Computed values

crystal; symmetry; case; functional; remark; result
Al7BN8; No. 8; vanadium replacing Al, alloy with ordered site occupancy, 4b crystallographic site with 4 adjacent nitrogen atoms, 1.90 Å away on average; DD-RSH-CAM; "less sure for a partly filled d or f shell; a charge may not be stable; this method missed its lab check"; "E(1+/2+) - E_VBM 2.18 eV; E_CBM - E(1+/2+) 3.74 eV; E(0/1+) - E_VBM 2.33 eV; E_CBM - E(0/1+) 3.59 eV"
elementary step *SiI3OC(CH3)(CHC(CH3)(O)) → *acac + *SiI3 over IrSi(011) (Si-terminated, cell with b < a < c); -; acac: acetylacetonate; harmonic transition-state theory on optB88-vdW//rev-vdW-DF2; "the same calculation in rev-vdW-DF2 missed its lab check on barriers; only an estimate, as no saddle converged; further bonds break past the saddle"; "log10 of the site-normalized backward rate constant in s⁻¹ at unit coverages, 300 °C -0.9; base-10 logarithm of the reactive sticking coefficient at 300 °C 0.0"
Ir; Fm-3m; free-standing 0.67 nm thick (111) film, 3 atomic layers, with 7.8 Cl atoms/nm² adsorbed in an ordered layer on the top face, 300 K, current along [1-21]; PBEsol + non-self-consistent spin-orbit coupling on rescaled r2SCAN geometries; "not checked against measurements; the adsorbed atoms are so close that they probably repel and overlap"; "ballistic conductance per unit width for a Fermi level shift of -0.2 eV 13.7 G₀/nm; ballistic conductance per unit width for a Fermi level shift of -0.1 eV 13.9 G₀/nm; ballistic conductance per unit width for a Fermi level shift of +0.1 eV 13.4 G₀/nm; ballistic conductance per unit width for a Fermi level shift of +0.2 eV 13.2 G₀/nm"
one Cr atom on suspended monolayer 1H-MoS2 where the two S atoms of one column are both exchanged for O; -; -; r2SCAN+rVV10; "not checked against measurements; the path crosses beside the opening; assumes that the spin changes freely"; through-sheet diffusion barrier from where the atom lands 2.94 eV
H2O2 on Si(100)-(2×1) with each dimer atom capped by a single H; -; molecularly adsorbed at 0.85 per nm²; HSE06-D3//r2SCAN+rVV10; "not checked against measurements; at best metastable, as a reacted form is lower in r2SCAN+rVV10"; adsorption energy (negative if bound) -0.27 eV
Re solute atom at the Σ9 (221) symmetric tilt grain boundary about the [1-10] axis in body-centred cubic Mo; -; 1 solute atom per 0.89 nm²; DFT (r2SCAN); only its sign was checked against measurements; "change in Griffith work of interfacial separation per solute atom (Rice-Wang, negative if embrittling), solute at the energetically preferred site on either fracture surface 0.32 eV; work of separation with solute minus that without, per area (solute at the most stable site of either fracture surface) 0.06 J/m²"
amorphous In-Ga oxide (In:Ga = 1:1); -; "In atom (bonded to 6 O; 3.15 Å from the defect) at interstitial H (charge -1; as a hydroxyl; nearest metals Ga at 2.4 Å, In at 2.6 Å, Ga at 2.9 Å, Ga at 3.0 Å and Ga at 3.1 Å)"; DFT (r2SCAN); "such values missed their lab check, which had only other elements; a learned potential made the glass; metals trap two of the electrons, and in HSE06 such forms are almost never as stable as charge +1; includes a lasting rearrangement of the glass; the sign means little, as η is near 1"; "¹¹⁵In C_Q -122 MHz; ηQ 0.96"
gas-phase reaction TiBr4 + H2O2 → Ti(OOH)Br3 + HBr; -; -; r2SCAN-D4//ωB97X-D3(BJ); the same calculation in ωB97M-V missed its lab check on activation energies; ΔH‡(298 K) relative to separated reactants on the singlet surface -2.9 kJ/mol